Formula  Symmetry  Functional  Calculated band gap [eV]
CdGeS₃  R3m, no. 160  LDA  0.00